Calculated properties

| Crystal | Space group | Case | Theory | Remark | Result |
|---|---|---|---|---|---|
| non-crystalline Si3N4 with 4.3 surface NH2 and 4.3 surface NH per square nanometer | - | reaction N-H* + HfCp(NMe2)3 → N-Hf(C5H5)(NMe2)2* + HNMe2 (HfCp(NMe2)3 = (cyclopentadienyl)tris(dimethylamido)hafnium) at a full inhibitor layer of butanoic acid (bound by nPrCOOH + NH2* → C4H7O2* + NH3; 4.3 per nm²), 1.16 nm² periodic slab, gas held at 10 Pa | transition-state theory on rev-vdW-DF2//r²SCAN+rVV10 | not checked against measurements; from a constrained structure, not a true saddle; its edge-sharing tetrahedra may be unusually reactive; one patch of a glass that a learned potential made; the final products' energy is unknown; the slab has a lower form; with estimated vibrations | log10 of the net rate per site in s⁻¹ at 150 °C, ignoring competing reactions -65.0; log10 of the net rate per site in s⁻¹ at 250 °C, ignoring competing reactions -53.4; log10 of the net rate per site in s⁻¹ at 350 °C, ignoring competing reactions -45.5 |
| substitutional fluorine impurity (F_O) in low-density (5.24 g cm⁻³) amorphous InGaZnO4 | - | where the host O had bonds of 1.83 Å to Ga, 1.98 Å to Zn and 2.05 Å to In | HSE06 | a learned potential made the glass; not checked against measurements; one site in one model | energy of the oxygen vacancy filling reaction with half a molecule of F2 (defect charge 0 unfilled and +1 filled, Fermi level at the conduction band minimum, negative if favoured) -3.65 eV; energy of the oxygen vacancy filling reaction with half a molecule of F2 (defect charge +2 unfilled and +1 filled, Fermi level at the conduction band minimum, negative if favoured) -4.80 eV |
| bare tungsten(110) | - | reaction [S]* + Hf(MeCp)2Me(OMe) → Me* + [S]Hf(MeCp)2(OMe)* (Hf(MeCp)2Me(OMe) = methoxo(methyl)bis(methylcyclopentadienyl)hafnium) at a full inhibitor layer of butanethiol (bound by BuSH → C4H9* + S* + ½ H2; 2.7 per nm²), 1.48 nm² periodic slab, gas held at 10 Pa | transition-state theory on rev-vdW-DF2//r²SCAN+rVV10 | not checked against measurements; from a constrained structure, not a true saddle; with estimated vibrations | log10 k_fwd (k_fwd in s⁻¹, adsorbed reactant) at 250 °C -1.9 |
| dissociation of adsorbed PF3 into PF2* and F* on Al-terminated RuAl(100) | - | - | rev-vdW-DF2 | this method missed its lab check; an adsorbate has partly split; the saddle has no imaginary mode on a rigid slab | activation energy from the adsorbed reactant 0.01 eV |
| vacant O site in amorphous In–Ga oxide (In:Ga = 1:2) | - | structure 6, 180 atoms per cell | DD-PBE0 + transition-state theory with r²SCAN prefactors | a learned potential made the glass; not checked against measurements; corrected for the glass's own relaxation | log10 of the defect diffusion coefficient in cm²/s for charge state +2 at 100 °C -22.4; log10 of the defect diffusion coefficient in cm²/s for charge state +2 at 200 °C -17.8; log10 of the defect diffusion coefficient in cm²/s for charge state +2 at 300 °C -14.8; log10 of the defect diffusion coefficient in cm²/s for charge state +2 at 400 °C -12.7 |
| a-InGaZnO (In:Ga:Zn = 1:1:2) | - | In atom (bonded to 5 O; 3.82 Å from the defect) at an O vacancy (charge 0; the missing O was bonded to 1 Ga and 2 Zn; nearest metals Ga at 1.5 Å, Zn at 1.6 Å, Zn at 1.7 Å, Zn at 3.2 Å and Ga at 3.3 Å) | r²SCAN | such values missed their lab check, which had only other elements; a learned potential made the glass | C_Q (e²qQ/h) of ¹¹⁵In -277 MHz; electric field gradient asymmetry parameter 0.18 |
| a-InGaZnO (In:Ga:Zn = 1:3:6) | - | O atom (bonded to 3 Ga; 2.90 Å from the defect) at an O vacancy holding two H (charge +2; as one H on metal and a hydroxyl; the missing O was bonded to 1 Ga and 3 Zn; nearest metals Ga at 1.8 Å, Zn at 2.1 Å, Zn at 2.3 Å, Zn at 2.8 Å and Zn at 3.3 Å) | r²SCAN | such values missed their lab check; a learned potential made the glass; the structure isn't a minimum in HSE06 | NQCC C_Q for ¹⁷O 5.45 MHz; electric field gradient asymmetry parameter 0.84 |
| gaseous SiH3(StBu) | - | name: (tert-butanethiolato)silane | B2GP-PLYP-D3(BJ)//ωB97X-D3(BJ) | not checked against measurements; the ion is at best metastable | electron affinity (adiabatic) -0.66 eV; vertical detachment energy of the anion 1.02 eV |
| clean Si(100)-p(2×2) with buckled dimers | - | Si atom (bonded to 3 H and N; one of 3 alike) of intact adsorbed trisilylamine, adsorbed at an areal density of 0.85/nm² | r²SCAN+rVV10 | at best metastable, as a reacted form is lower | length of the shortest silicon–hydrogen bond 1.47 angstrom; maximum Si–H bond length 1.48 angstrom; Si–N bond length 1.82 angstrom; vertical distance above the highest heavy atom of the adsorbate-free surface 2.5 angstrom |
| monoclinic HfO2 | P21/c | Ti on Hf's site, net spin 1 μB at charge -1 and 2 μB at charge -2 | HISS + one-dimensional multiphonon theory with HSE06 coupling | such values missed their lab check badly, and real capture can be far faster | σn(T = 300 K) for direct multiphonon capture of an electron at a defect of charge -1 7.2e-17 cm² |
| gaseous RuCl2Br2 | - | name: dibromodichlororuthenium | ωB97M-V//ωB97X-D3(BJ) | - | Eel(S = 1) − Eel(S = 0) 0.26 eV; quintet-state electronic energy relative to the singlet state 0.33 eV |
| HfO4Si | I41/amd | Hf-site Al (AlHf) | r²SCAN | - | QTAIM charge of the Al atom with the defect in the +1 charge state 2.62 e; QTAIM charge of the Al atom with the defect in the -1 charge state 2.62 e |
| S-doped β-Ga2O3 (C2/m, 2.78% of O sites substituted, 1.6×10²¹ cm⁻³) | - | periodic array of neutral dopants, site beside 3 Ga (1 of them tetrahedral), at the undoped r2SCAN lattice, no spin-orbit coupling | LAK on r²SCAN geometries | not checked against measurements; the valence band edge is ill-defined | calculated mean energy of the S p level in the gap (above the valence band edge) 0.32 eV; calculated bottom of the S p level in the gap (above the valence band edge) 0.14 eV; calculated top of the S p level in the gap (above the valence band edge) 0.43 eV; in-gap S p-level filling 100 %; share on S of the S p level in the gap 31 % |
| CCHC on the (111) surface of rhodium precovered with 4.0 iodine atoms per nm² | - | in-plane cell area 1.01 nm² | r²SCAN+rVV10//rev-vdW-DF2 | the same calculation in rev-vdW-DF2 missed its lab check on clean surfaces; the slab's lower magnetic state isn't used | ΔEf [CH4(g)/H2(g) reference] 4.75 eV; weakening of adsorption relative to the clean surface (positive if weaker) 0.61 eV |
| ordered Ga0.125Al0.875N | Cm | B at an interstitial site (B_i), ordered phase of the alloy | DD-RSH-CAM | a lower state may be missing; a charge may not be stable; this method missed its lab check | minimum stable charge state -2 e |
| thermal (plasma-free) ALD of Mo on the (321) face of molybdenum with each Mo((CH3)3CN)2(N(CH3)2)2 dose followed by a dose of CH3OH | - | doses: 10 Pa for 2 s then 100 Pa for 10 s, with 5 s purges | a mean-field microkinetic model on optB88-vdW//rev-vdW-DF2 (worse than guessing on published processes) | this model missed its lab check; every site acts as a step edge in the model; the model has no sink for the precursor's carbon, so any that stays limits growth; saturation is unsure, as dense layers rebuild the surface; no growth of Mo, with solid C favoured; that may be false, as this functional puts deposition too far uphill | net Mo GPC at 100 °C 0.00 atoms/nm²; net Mo GPC at 300 °C 0.00 atoms/nm²; net Mo GPC at 400 °C 0.00 atoms/nm² |